First-principles data

Calculations on trigonal Li14MnCuO9 in P3, no. 143 with PBEsol yield a lattice constant a of 5.747 Å and a lattice constant c of 7.911 Å.
Calculations on a sheet of TiCo2Se3 in P21/m (1 layer) with r2SCAN+rVV10 yield a spin polarisation near the Fermi level of -73.89 % and a largest spin moment on one atom of 1.893 μB.
Calculations on the (010) surface of GaAlAsSb in Pmm2 (18.8 Å film) with WC yield an ionization potential of 4.60 eV.
Calculations on the (010) face of orthorhombic Ca6AgGa5 in Cmmm, no. 65 (7.7 Å film) with HSE06 (remark: doubtful) yield a density of states within about 0.2 eV of the Fermi level of 0.614 states/eV per atom.